Simulation summary

crystal  symmetry  measured  method  magnetisation [T]  lead of parallel spins over the best other order [meV per magnetic atom]
Fe3VO6  C2/m, #12  -  r²SCAN+U  0.21  -142.2
CoO  P63/mmc, #194  -  r²SCAN+U  0.00  -62
CrTiF5  C2/c, #15  saturation moment per atom 0.254 μB (spontaneous, extrapolated to 0 K)  r²SCAN+U  0.00  -3
VO  P3m1, #156  -  r²SCAN+U  0.00  -410